Computed values

optB88-vdW gives C14 Laves phase NbFe2 a spin magnetic moment of Nb of 0.11 μ_B and a spin magnetic moment of Fe of 1.26 μ_B.